Simulation summary

## Y2CF2 in P-3m1
Pollmann-Büttner model on r2SCAN+rVV10, with the ions' screening results
binding energy of the direct exciton with the ions' screening: 0.0313 eV
radius of the direct exciton with the ions' screening: 9.2 Å

## NbTa₂N₅ in No. 63
Pollmann-Büttner model on r2SCAN, with the ions' screening results
binding energy of the direct exciton with the ions' screening: 0.0021 eV
radius of the direct exciton with the ions' screening: 64.6 Å

## dreyerite (bismuth vanadium tetraoxide)
Pollmann-Büttner model on r2SCAN+D4, with the ions' screening results
binding energy of the direct exciton with the ions' screening: 0.0630 eV
radius of the direct exciton with the ions' screening: 5.2 Å

## lithium indium disulfide (LiInS₂) in No. 26
Pollmann-Büttner model on r2SCAN, with the ions' screening results
binding energy of the direct exciton with the ions' screening: 0.0707 eV
radius of the direct exciton with the ions' screening: 13.9 Å

## InRbBr₂ in No. 38
Pollmann-Büttner model on r2SCAN+rVV10, with the ions' screening results
binding energy of the direct exciton with the ions' screening: 0.0800 eV
radius of the direct exciton with the ions' screening: 10.0 Å

## thallium monoiodide (TlI) in No. 225
Pollmann-Büttner model on r2SCAN+rVV10, with the ions' screening results
binding energy of the direct exciton with the ions' screening: 0.0314 eV
radius of the direct exciton with the ions' screening: 20.1 Å

## cubic Na3SbSe4 in I-43m
Pollmann-Büttner model on r2SCAN+rVV10, with the ions' screening results
binding energy of the direct exciton with the ions' screening: 0.0747 eV
radius of the direct exciton with the ions' screening: 10.0 Å

## Na2GeSe3 in P21/c
Pollmann-Büttner model on r2SCAN+rVV10, with the ions' screening results
binding energy of the direct exciton with the ions' screening: 0.0715 eV
radius of the direct exciton with the ions' screening: 12.6 Å